First-principles data

Crystal & Symmetry & Method & Result \\
\hline
ZnNa6S4 & P63mc & r²SCAN & zinc 3d occupation number per atom 10; Zn 3d-band center vs. VBM (occupied states) -5.65 eV; sulfur 3p occupation number per atom 5.4; S 3p-band center vs. VBM (occupied states) -1.20 eV \\
IrLa2CaO6 & P21/c & r²SCAN & oxygen 2p occupation number per atom 4.9; O 2p-band center vs. VBM (occupied states) -3.67 eV \\
PtNiFeTi & Pmmm & r²SCAN & titanium 3d occupation number per atom 2.9; E_F-referenced center of mass of the occupied Ti 3d partial DOS -2.74 eV; iron 3d occupation number per atom 6.7; E_F-referenced center of mass of the occupied Fe 3d partial DOS -2.88 eV; nickel 3d occupation number per atom 8.8; E_F-referenced center of mass of the occupied Ni 3d partial DOS -2.27 eV \\
Sn3GaAg4Ba2 & P-4m2 & r²SCAN & gallium 4p occupation number per atom 2.3; E_F-referenced center of mass of the occupied Ga 4p partial DOS -2.31 eV; tin 5s occupation number per atom 1.6; E_F-referenced center of mass of the occupied Sn 5s partial DOS -7.22 eV; tin 5p occupation number per atom 3.3; E_F-referenced center of mass of the occupied Sn 5p partial DOS -2.12 eV \\
AlSrSi & P-6m2 & r²SCAN & aluminum 3p occupation number per atom 2.5; E_F-referenced center of mass of the occupied Al 3p partial DOS -3.19 eV; silicon 3p occupation number per atom 3.5; E_F-referenced center of mass of the occupied Si 3p partial DOS -2.97 eV \\
BiNi2Y5 & I4/mcm & r²SCAN & yttrium 4d occupation number per atom 2.1; E_F-referenced center of mass of the occupied Y 4d partial DOS -1.67 eV; nickel 3d occupation number per atom 8.8; E_F-referenced center of mass of the occupied Ni 3d partial DOS -1.89 eV; bismuth 6s occupation number per atom 1.6; E_F-referenced center of mass of the occupied Bi 6s partial DOS -11.43 eV \\
C7H10CoN2O11 & P-1 & r2SCAN+U+rVV10 & nitrogen 2p occupation number per atom 1.8; N 2p-band center vs. VBM (occupied states) -8.41 eV; hydrogen 1s occupation number per atom 0.4; H 1s-band center vs. VBM (occupied states) -7.50 eV; cobalt 3d occupation number per atom 7.2; Co 3d-band center vs. VBM (occupied states) -2.22 eV \\
C15H13Cl2N3O5 & Cc & r2SCAN+rVV10 & nitrogen 2p occupation number per atom 2.7; N 2p-band center vs. VBM (occupied states) -6.12 eV; chlorine 3p occupation number per atom 5.1; Cl 3p-band center vs. VBM (occupied states) -3.44 eV \\